cubic ZnS(110)/hexagonal BN(0001) was studied in r2SCAN+rVV10, where its work of separation equals 0.251 J/m², its shortest distance across equals 3.26 Å and its interface dipole equals 0.154 eV. Within r2SCAN+rVV10, BaNb7O9(001)/Ba3TiS5(001) (remark: this method failed a lab check: work of separation) is found to have a work of separation of 0.954 J/m². Fm-3m CaF2(110) on Pm-3m K3OI(100), fit 2 was studied in r2SCAN+rVV10, where its work of separation equals 0.866 J/m², its shortest distance across equals 2.22 Å and its interface dipole equals 0.711 eV. Within r2SCAN+rVV10, TiSe2(0001)/CuMnAs(110) is found to have a work of separation of 1.02 J/m², a shortest distance across of 2.45 Å and a contact potential of 1.41 eV.